Formula & Space group & Case & Functional & Remark & Result \\
\hline
hexagonal La2O3 & P-3m1 & vanadium (V, which isn't a vacancy) on La's site, net spin 2 μB at charge 0 and 3 μB at charge -1 & DD-r²SCAN & one vibration describes it poorly; such values missed their lab check & dimensionless Huang–Rhys coupling constant S for the defect relaxing in charge state 0 from its charge -1 geometry 47; effective mode energy in charge state 0, one-dimensional 0/-1 configuration coordinate 50 meV; effective mode energy in charge state -1, one-dimensional 0/-1 configuration coordinate 18 meV \\
β-Si$_{3}$N$_{4}$ & - & Ge incorporated on the Si sublattice complexed with C incorporated on the Si sublattice, spin magnetic moments of 1 and 0 μB in charge states +1 and 0, respectively, metastable in charge state 0 & r²SCAN & one vibration describes it poorly; from an extrapolated curve; such values missed their lab check & dimensionless Huang–Rhys coupling constant S for the defect relaxing in charge state +1 from its charge 0 geometry 27 \\
α-quartz SiO$_{2}$ & - & interstitial H complexed with F incorporated on the O sublattice, total magnetic moment 1 μB for q = -1 and 0 μB for q = -2 & r²SCAN & it has rearranged away from the named sites; one charge is never the lowest (negative U); the pair isn't bound at some charges; one vibration describes it poorly; such values missed their lab check & dimensionless Huang–Rhys coupling constant S for the defect relaxing in charge state -1 from its charge -2 geometry 48; effective mode energy in charge state -1, one-dimensional -1/-2 configuration coordinate 30 meV; dimensionless Huang–Rhys coupling constant S for the defect relaxing in charge state -2 from its charge -1 geometry 55; effective mode energy in charge state -2, one-dimensional -1/-2 configuration coordinate 33 meV; 0 K emission peak width (FWHM) for capture of a VBM hole by the -2 charge state 0.62 eV \\
β-Ga2O3 & C2/m & interstitial O, net spin 0 μB at charge 0 and 1 μB at charge -1, in a metastable form at charge 0 & HISS & a lower electronic state was found; one charge is never the lowest (negative U); one vibration describes it poorly; such values missed their lab check & dimensionless Huang–Rhys coupling constant S for the defect relaxing in charge state 0 from its charge -1 geometry 93; effective mode energy in charge state 0, one-dimensional 0/-1 configuration coordinate 34 meV; effective mode energy in charge state -1, one-dimensional 0/-1 configuration coordinate 36 meV \\
α-Al$_{2}$O$_{3}$ & - & interstitial H complexed with Si incorporated on the Al sublattice, total magnetic moment 0 μB for q = +2 and 1 μB for q = +1 & r²SCAN & it has rearranged away from the named sites; one charge is never the lowest (negative U); the pair isn't bound at some charges; one vibration describes it poorly; from an extrapolated curve; such values missed their lab check & dimensionless Huang–Rhys coupling constant S for the defect relaxing in charge state +1 from its charge +2 geometry 55 \\
diamond cubic Si & Fd$\bar{3}$m & interstitial Cl complexed with a Sn substitutional, total magnetic moment 0 μB for q = +1 and 1 μB for q = 0 & HISS & the pair isn't bound at some charges; one vibration describes it poorly; such values missed their lab check & dimensionless Huang–Rhys coupling constant S for the defect relaxing in charge state +1 from its charge 0 geometry 18; effective mode energy in charge state +1, one-dimensional +1/0 configuration coordinate 14 meV; effective mode energy in charge state 0, one-dimensional +1/0 configuration coordinate 11 meV; 0 K emission peak width (FWHM) for capture of a VBM hole by the 0 charge state 0.11 eV \\
wurtzite ZnO & P63mc & In on Zn's site next to a vacancy of O, net spin 0 μB at charge +3 and 1 μB at charge +2, in a metastable form at charge +3 & HISS & one charge is never the lowest (negative U); the pair isn't bound at some charges; one vibration describes it poorly; such values missed their lab check & dimensionless Huang–Rhys coupling constant S for the defect relaxing in charge state +3 from its charge +2 geometry 96; effective mode energy in charge state +3, one-dimensional +3/+2 configuration coordinate 10 meV; dimensionless Huang–Rhys coupling constant S for the defect relaxing in charge state +2 from its charge +3 geometry 86; effective mode energy in charge state +2, one-dimensional +3/+2 configuration coordinate 16 meV; emission FWHM at 0 K for electron capture in charge state +3 0.37 eV \\
monoclinic HfO2 & P21/c & C on O's site next to Sn on Hf's site, on the O site with 3 Hf neighbours at a mean 2.08 Å, net spin 1 μB at charge +1 and 2 μB at charge 0 & DD-r²SCAN & one charge is never the lowest (negative U); the spin is unsure; one vibration describes it poorly; from an extrapolated curve; such values missed their lab check & dimensionless Huang–Rhys coupling constant S for the defect relaxing in charge state 0 from its charge +1 geometry 120 \\
HfZrO4 & Pc & Mg on Hf's site next to a vacancy of O, on the O site with 2 Hf + 1 Zr neighbours at a mean 2.11 Å, net spin 0 μB at charge +2 and 1 μB at charge +1 & HSE06 & one charge is never the lowest (negative U); one vibration describes it poorly; from an extrapolated curve; such values missed their lab check & dimensionless Huang–Rhys coupling constant S for the defect relaxing in charge state +2 from its charge +1 geometry 42; dimensionless Huang–Rhys coupling constant S for the defect relaxing in charge state +1 from its charge +2 geometry 150 \\